DFT results

rev-vdW-DF2 predicts that Ni(PF3) on Ni-terminated delta-Ni2Si(100) (axes b < a < c) has a net Bader charge on the adsorbate of -0.16 e, a work function change on adsorption (one adsorbate per 1.05 nm²) of 0.25 eV and a highest harmonic wavenumber of the adsorbate of 824 cm-1.
r²SCAN+rVV10 on rescaled r²SCAN geometries predicts that I trapped at a vacancy in rhodium (Fm-3m) (I next to 12 Rh) (remark: not checked against measurements; the small cell strains the interstitial, raising its energy) has a binding energy of interstitial I to the vacancy (positive if they attract, without zero-point energy) of 8.20 eV and a binding energy of interstitial I to the vacancy (positive if they attract, with zero-point energy from r2SCAN) of 8.22 eV.